First-principles data

- amorphous In2O3: DFT-r2SCAN (remark: a learned potential made the glass) electronic dielectric constant 4.51, density 6.77 g/cm³
- 2:1:3 amorphous In-Ga-Zn oxide (In:Ga:Zn atomic ratio): DFT-r2SCAN (remark: a learned potential made the glass) electronic dielectric constant 4.30, density 6.06 g/cm³